| crystal | case | method | remark | ΔE_B(Ba 3d) relative to Ba_Hf (q = -2) [eV] |
|---|---|---|---|---|
| baddeleyite-type hafnium oxide | Hf-site Ba adjacent to O-site S (BaHf–SO), charge -2, on the O site with 3 Hf at 2.04 to 2.14 Å, atom: Ba with 6 O at 2.37 to 2.67 Å and 1 S at 2.87 Å, part of the defect | HSE06 ΔSCF on r²SCAN geometries | such values missed their lab check, which had only other elements | 0.09 |